DFT results

Calculations on CsHgFe2Cl8 (C2) with r²SCAN+U+rVV10 yield an on-site magnetic moment m_Fe of 3.71 Bohr magnetons.
With DFT-r2SCAN, we obtain for SrY8 (Fmmm) an on-site magnetic moment m_Sr of 0.18 Bohr magnetons.
Calculations on CsPdScCl6 (P312) with r²SCAN+rVV10 yield an on-site magnetic moment m_Pd of 1.25 Bohr magnetons and an on-site magnetic moment m_Cl of 0.10 Bohr magnetons.
With r²SCAN+U, we obtain for ordered K0.5Na0.5NpBr4 (P-1) an on-site magnetic moment m_Np of 3.76 Bohr magnetons.
Calculations on ordered RuBr0.5Cl2.5 (Pmmn) with r²SCAN+rVV10 yield an on-site magnetic moment m_Ru of 0.22 Bohr magnetons and an on-site magnetic moment m_Br of 0.04 Bohr magnetons.
With DFT-r2SCAN, we obtain for Sr3TiIrO7 (I4mm) an on-site magnetic moment m_Ir of 0.46 Bohr magnetons.
With DFT-r2SCAN, we obtain for SrTa2F11 (Ibam) an on-site magnetic moment m_Ta of 0.20 Bohr magnetons.
Calculations on Fe2IrGe (F-43m) with DFT-r2SCAN yield an on-site magnetic moment m_Ir of 0.35 Bohr magnetons and an on-site magnetic moment m_Ge of -0.03 Bohr magnetons.
Calculations on Yb2W2C3 (C2/m) with DFT-r2SCAN yield an on-site magnetic moment m_Yb of 0.37 Bohr magnetons.
With DFT-r2SCAN, we obtain for Rb2AcOsO6 (Fm-3m) an on-site magnetic moment m_Os of 0.43 Bohr magnetons.
Calculations on NaLi2VBr6 (R3) with r²SCAN+U+rVV10 yield an on-site magnetic moment m_V of 1.86 Bohr magnetons.
With DFT-r2SCAN, we obtain for Eu5Rh2 (C2/c) an on-site magnetic moment m_Rh of -0.30 Bohr magnetons.
Calculations on C28H16Cu2F8N2O10 (P-1) with r²SCAN+rVV10 yield an on-site magnetic moment m_N of 0.06 Bohr magnetons and an on-site magnetic moment m_Cu of 0.68 Bohr magnetons.
With DFT-r2SCAN, we obtain for CaLa4N4 (I4/m) an on-site magnetic moment m_Ca of 0.05 Bohr magnetons.
With DFT-r2SCAN, we obtain for Cr5Mn (Cmmm) an on-site magnetic moment m_Mn of 3.47 Bohr magnetons.
Calculations on Ti2Co5GaB2 (P4/mbm) with DFT-r2SCAN yield an on-site magnetic moment m_Ti of -0.08 Bohr magnetons.